First-principles data

gaseous InF2(NH2) (name: amidodifluoroindium) was studied in binary-encounter-Bethe (BEB) theory on Hartree-Fock orbitals with an ωB97M-V threshold (remark: not checked against measurements), where its peak total electron-impact ionization cross section equals 7.78 Å² and its electron energy at the peak of the ionization cross section equals 106 eV.
gaseous Ta(NtBu)(NEtMe) (name: (tert-butylimido)(ethylmethylamido)tantalum) was studied in binary-encounter-Bethe (BEB) theory on Hartree-Fock orbitals with an ωB97M-V threshold (remark: not checked against measurements; Hartree-Fock's electronic state may differ from DFT's), where its peak total electron-impact ionization cross section equals 27.9 Å² and its electron energy at the peak of the ionization cross section equals 72 eV.
gaseous CF3Br (name: bromotrifluoromethane) was studied in binary-encounter-Bethe (BEB) theory on Hartree-Fock orbitals with an ωB97M-V threshold (remark: not checked against measurements), where its peak total electron-impact ionization cross section equals 7.62 Å² and its electron energy at the peak of the ionization cross section equals 95 eV.
gaseous Ru(CO)3(N2) (name: tricarbonyl(dinitrogen)ruthenium) was studied in binary-encounter-Bethe (BEB) theory on Hartree-Fock orbitals with an ωB97M-V threshold (remark: not checked against measurements; Hartree-Fock's electronic state may differ from DFT's), where its peak total electron-impact ionization cross section equals 15.7 Å² and its electron energy at the peak of the ionization cross section equals 92 eV.
gaseous Sn(tBu)(NMe2)2 (name: (tert-butyl)bis(dimethylamido)tin) was studied in binary-encounter-Bethe (BEB) theory on Hartree-Fock orbitals with an ωB97M-V threshold (remark: not checked against measurements), where its peak total electron-impact ionization cross section equals 30.2 Å² and its electron energy at the peak of the ionization cross section equals 73 eV.
gaseous GaMeBr (name: bromo(methyl)gallium) was studied in binary-encounter-Bethe (BEB) theory on Hartree-Fock orbitals with an ωB97M-V threshold (remark: not checked against measurements), where its peak total electron-impact ionization cross section equals 10.2 Å² and its electron energy at the peak of the ionization cross section equals 65 eV.
gaseous Ca(O2CH) (name: (formato)calcium) was studied in binary-encounter-Bethe (BEB) theory on Hartree-Fock orbitals with an ωB97M-V threshold (remark: not checked against measurements), where its peak total electron-impact ionization cross section equals 8.29 Å² and its electron energy at the peak of the ionization cross section equals 62 eV.
gaseous BF3(OMe2) (name: (dimethyl ether)trifluoroboron) was studied in binary-encounter-Bethe (BEB) theory on Hartree-Fock orbitals with an ωB97M-V threshold (remark: not checked against measurements), where its peak total electron-impact ionization cross section equals 10.6 Å² and its electron energy at the peak of the ionization cross section equals 104 eV.
gaseous GeF4(py) (name: tetrafluoro(pyridine)germanium) was studied in binary-encounter-Bethe (BEB) theory on Hartree-Fock orbitals with an ωB97M-V threshold (remark: not checked against measurements), where its peak total electron-impact ionization cross section equals 16.3 Å² and its electron energy at the peak of the ionization cross section equals 98 eV.
Within binary-encounter-Bethe (BEB) theory on Hartree-Fock orbitals with an ωB97M-V threshold, gaseous CF3CO (name: trifluoroacetyl radical) is found to have a peak total electron-impact ionization cross section of 6.65 Å².
Within binary-encounter-Bethe (BEB) theory on Hartree-Fock orbitals with an ωB97M-V threshold, gaseous SiMe2(OSiH3) (name: dimethyl(siloxo)silicon) (remark: not checked against measurements) is found to have a peak total electron-impact ionization cross section of 14.2 Å² and an electron energy at the peak of the ionization cross section of 71 eV.
gaseous Fe(CO)3(NH3) (name: amminetricarbonyliron) was studied in binary-encounter-Bethe (BEB) theory on Hartree-Fock orbitals with an ωB97M-V threshold (remark: not checked against measurements; Hartree-Fock's electronic state may differ from DFT's), where its peak total electron-impact ionization cross section equals 14.1 Å² and its electron energy at the peak of the ionization cross section equals 94 eV.
gaseous GaEt (name: ethylgallium) was studied in binary-encounter-Bethe (BEB) theory on Hartree-Fock orbitals with an ωB97M-V threshold (remark: not checked against measurements), where its peak total electron-impact ionization cross section equals 9.40 Å² and its electron energy at the peak of the ionization cross section equals 68 eV.
Within binary-encounter-Bethe (BEB) theory on Hartree-Fock orbitals with an ωB97M-V threshold, gaseous GeF4(PMe3) (name: tetrafluoro(trimethylphosphine)germanium) (remark: not checked against measurements) is found to have a peak total electron-impact ionization cross section of 16.5 Å² and an electron energy at the peak of the ionization cross section of 94 eV.
Within binary-encounter-Bethe (BEB) theory on Hartree-Fock orbitals with an ωB97M-V threshold, gaseous CuCp2 (name: bis(cyclopentadienyl)copper) (remark: not checked against measurements; its ionization threshold is unsure; Hartree-Fock's electronic state may differ from DFT's) is found to have a peak total electron-impact ionization cross section of 24.0 Å² and an electron energy at the peak of the ionization cross section of 76 eV.
gaseous TiCl2(NMe2)2 (name: dichlorobis(dimethylamido)titanium) was studied in binary-encounter-Bethe (BEB) theory on Hartree-Fock orbitals with an ωB97M-V threshold (remark: not checked against measurements; Hartree-Fock's electronic state may differ from DFT's), where its peak total electron-impact ionization cross section equals 24.1 Å² and its electron energy at the peak of the ionization cross section equals 76 eV.